First-principles data

Ge2Si4C in Cm, -2% biaxial strain in the (010) plane by r2SCAN -> density of electronic states g(E) within roughly 0.4 eV on either side of the Fermi level 0.056 states/eV per atom
tetragonal BaO2 in I4/mmm, -1% uniaxial deformation along [100] by GLLB-SC -> electron effective mass m* 0.56 m0
FeGa2S4, freestanding sheet, +2.25% in-plane biaxial strain by PBE+rVV10L -> workfunction 4.40 eV
L12 Au3Cu, +2% uniaxial deformation along [001] by PBEsol -> lowest zone-center optical phonon frequency (negative if imaginary) 83.22 1/cm
hexagonal BiSe4Ta in P-6m2, (0001) in-plane biaxial strain of -1.5% by PBE+D3(BJ) -> density of electronic states g(E) within roughly 0.2 eV on either side of the Fermi level 0.739 states/eV per atom, elastic strain energy 4.623 meV atom⁻¹, mean biaxial stress (tension positive) -1.925 GPa
Hf3ZrO8 in Pmm2, -1.6% biaxial strain in the (100) plane by PBEsol -> unit-cell edge length a 3.607 Å, lattice parameter b 7.007 Å, unit-cell parameter c 5.060 Å, crystallographic density Dx 9.800 g/cm³, mean nearest-neighbor separation 2.061 Å, shortest O–X distance (X in the first shell) 2.048 Å
Ge7C in P-43m, +1.5% biaxial strain in the (001) plane by GFN1-xTB (tight binding) -> mean atomic volume 21.6 Å^3/atom
rhombohedral Cs4F12Mn3Ni in R-3m by PBE+U -> magnetic moment per atom 0.35 Bohr magnetons per atom